Within SCAN, trigonal Al2YLaO6 [P-3m1, trigonal] is found to have an electron effective mass of 0.40 m_e.

Within PBE, cubic Mn4CuLiS8 [F-43m, cubic] (lattice parameters set to LiCuTi4S8 values) is found to have a maximum local spin moment of 2.943 μB.

cubic strontium stannate [Pm-3m, cubic] was studied in LAK, where its G_Hill equals 101.0 GPa, its aggregate Young's modulus Y (VRH) equals 252.4 GPa, its elastic modulus C11 equals 313.4 GPa, its elastic modulus C12 equals 94.76 GPa and its elastic modulus C44 equals 95.88 GPa.

Within r2SCAN, InGaAsSb [Pmm2] is found to have a formation enthalpy of -0.28 eV/atom.

Mg2CdZnO4 [P4/mmm] was studied in PBEsol, where its cell length a equals 4.402 Å, its unit-cell parameter c equals 4.402 Å, its crystal density equals 5.653 g/cm3, its mean nearest-neighbour distance equals 2.201 Å, its shortest Mg nearest-neighbour distance equals 2.201 Å and its first-shell Mg bond distance (max.) equals 2.201 Å.

hexagonal Ti3Mg2O8 [P63mc, hexagonal] was studied in PBE, where its atomic volume equals 11.2 Å³ per atom.

tetragonal Cu2Na3 [P4/mmm, tetragonal] (2 GPa) was studied in MACE-MPA-0 (machine-learned potential), where its atomic volume equals 21.1 Å³ per atom.

monoclinic Mo5WN6 [C2/m, monoclinic] was studied in PET-OMAD-S (machine-learned potential), where its bulk modulus B equals 349 GPa.

Within r2SCAN+D3(BJ), Si7C6Ge [Cm] (at 8 GPa) is found to have an electronic DOS in a window of about ±0.4 eV centered on the Fermi energy of 0.143 states/eV per atom.

Within PET-OMat-S (machine-learned potential), hexagonal Co9Mg5P7 [P-6, hexagonal] (under uniaxial strain of +1% in the [0001] direction) is found to have an atomic volume of 12.6 Å³ per atom.

CdZnTe2 [P3m1] (-3% uniaxial strain along [11-20]) was studied in PBE, where its hole effective mass (harmonic mean over directions) equals 0.172 m_e, its E_strained − E_unstrained equals 4.507 meV atom⁻¹ and its axial stress under uniaxial loading (tensile positive) equals -1.413 GPa.

Within PBEsol, trigonal Zn2Cd2S3Se [P3m1, trigonal] (biaxially strained by +3% in the (0001) plane, cell otherwise fixed) is found to have an E_strained − E_unstrained of 15.31 meV atom⁻¹ and a direction-averaged in-plane stress σ_ip (positive for tension) of 3.639 GPa.

Within PBE, tetragonal Bi2MnCa [I-4m2, tetragonal] (under uniaxial strain of +4.5% in the [100] direction) is found to have a magnetic moment of 0.00 μ_B/atom.

An atomically thin sheet of ReSnS4 was studied in PBE, where its electronic DOS in a window of about ±0.2 eV centered on the Fermi energy equals 0.169 states/eV per atom.

Within PBE, tetragonal ScTaO4 (scandium tantalate) [P-4m2, tetragonal] (lattice parameters set to YTaO4 values) (remark: without LO-TO splitting) is found to have a highest optical phonon frequency at Γ of 600 cm-1.

Within PBE, Tl3SbO3 [R3m] is found to have an atomic volume of 23.5 Å³ per atom.

Within RPBE, tetragonal Ru2YSi2 [I4/mmm, tetragonal] (12 GPa) is found to have an electronic DOS in a window of about ±0.2 eV centered on the Fermi energy of 0.523 states/eV per atom.

Within LDA, Sr2MoCrO6 [P4/mmm] (+2% biaxial strain in the (001) plane, other dimensions held) (remark: not the ground state) is found to have a mean nearest-neighbour distance of 2.077 Å, a shortest Mo nearest-neighbour distance of 1.920 Å and a first-shell Mo bond distance (max.) of 1.973 Å.

trigonal Al2GaScN4 [P3m1, trigonal] ((0001) in-plane biaxial strain of -0.75%) was studied in GW (G₀W₀@PBEsol), where its calculated direct band gap equals 4.448 eV.

NbWS4 [P-6m2] was studied in LDA, where its atomic volume equals 17.6 Å³ per atom.

Within rVV10, an atomically thin sheet of Al2Bi2As3I3 (remark: doubtful) is found to have an electron affinity χ of 4.35 eV.

Within PBEsol, Mn2STe [Pm] (+1.5% uniaxial strain along [100]) (remark: doubtful) is found to have a cell length a of 6.482 Å.

Within PBE, TiTaCo6 [P4/mmm] (+4.5% biaxial strain in the (100) plane, other dimensions held) is found to have a mean nearest-neighbour distance of 2.615 Å, a shortest Ti nearest-neighbour distance of 2.612 Å and a first-shell Ti bond distance (max.) of 2.668 Å.

trigonal ZnMgO2 [P3m1, trigonal] was studied in SevenNet-l3i5 (machine-learned potential), where its structural energy difference relative to the Pmn21 form equals -1.94 meV atom⁻¹.

trigonal MoWS2Te2 [P3m1, trigonal] ((0001) in-plane biaxial strain of +1.5%) was studied in PBE+D3(BJ), where its atomic volume equals 21.1 Å³ per atom.

tetragonal BeS3 [P-421m, tetragonal] was studied in WC (remark: doubtful: it relaxed to a cell whose proportions differ from the given one's by over 8%), where its atomic volume equals 17.9 Å³ per atom.

tetragonal SnGeO4 [I-4m2, tetragonal] (under uniaxial strain of +1.2% in the [001] direction) was studied in PBE+D3(BJ), where its E_strained − E_unstrained equals 0.789 meV atom⁻¹ and its axial stress under uniaxial loading (tensile positive) equals 1.597 GPa.

triclinic PbHfGeSiO8 [P-1, triclinic] was studied in LAK, where its hole effective mass (harmonic mean over directions) equals 1.704 m_e.

monoclinic TiCr2S4 [C2/m, monoclinic] (under uniaxial strain of -1% in the [001] direction) was studied in SevenNet-0 (machine-learned potential), where its atomic volume equals 16.9 Å³ per atom.

Within r2SCAN, monoclinic FeRbTe2 [C2/c, monoclinic] ((100) in-plane biaxial strain of +1.5%) is found to have a calculated band gap E_g of 0.78 eV.

monoclinic IrTiO4 [P21/c, monoclinic] (under uniaxial strain of -1.5% in the [001] direction) was studied in PET-OMat-S (machine-learned potential), where its atomic volume equals 10.9 Å³ per atom.

Within PET-OMAD-S (machine-learned potential), tetragonal TiHfSr3O7 [I4mm, tetragonal] ((110) in-plane biaxial strain of -1%) is found to have an atomic volume of 13.5 Å³ per atom.